At the SCAN level, rhombohedral Sn$_{2}$GeSi$_{7}$ (space group R3m) (ε$_{biax}$ = +3% in the (0001) plane) shows a volume of 24.0 Å³ per atom.